PET-OMat-S (machine-learned potential) predicts that ordered In0.8Al0.2As0.8Sb0.2 (R3m) has a volume per atom of 29.7 A^3/atom.
r2SCAN meta-GGA predicts that IrLiNa2Br6 (P-3m1) has a lowest optical phonon frequency at Γ (imaginary shown as negative) of -52.28 cm-1, a direction-averaged optical dielectric constant of 3.118, a n∞ (orientational average) of 1.766 and a linear birefringence (e-ray index minus o-ray index) of -0.047.
MACE-MPA-0 (machine-learned potential) gives AgCuNiSnTe4 (I-4) a GH of 13.52 GPa, an isotropic Young's modulus in the Voigt–Reuss–Hill (VRH) scheme of 36.93 GPa, a C11 of 56.18 GPa, a C12 of 40.85 GPa, a C13 of 40.12 GPa and a C33 of 58.00 GPa.
DFT (PBEsol) predicts that 3R-CuYO2 ((11-20) biaxial strain, ε = -2%) has a theoretical direct band gap of 2.563 eV.
rSCAN predicts that HfTa2C3 (Immm) (remark: doubtful: it includes the strain energy of another functional's geometry) has a formation energy of -0.93 eV per atom.
r²SCAN+rVV10 predicts that orthorhombic CuGeO3 (Pmma) (remark: not the ground state) has a maximum local spin moment of 0.688 Bohr magnetons.
r2SCAN meta-GGA predicts that TlLiSSe (I212121) has a static dielectric constant ε0 of 11.8.
DFT (PBEsol) gives RhRu2YB2 (Cmmm) (remark: without LO-TO splitting) an ω_max(Γ) of 631 cm-1.
HSE12s predicts that ordered CuGa0.5Al0.5S2 (I-42m) has a theoretical direct band gap of 2.460 eV.
TM predicts that Fe3Ru3Zr2HfSi3 (Imm2) has a volume per atom of 13.7 A^3/atom.
HSE06 hybrid DFT gives ordered Ga0.2In0.8N (I4/m) a volume per atom of 11.9 A^3/atom.
GAM gives FeRbSe2 (C2/c) a maximum local spin moment of 3.310 Bohr magnetons. In the lab, FeRbSe2 (C2/c) shows an ordered moment of 2.66 μB (for Fe, moment perpendicular to chain).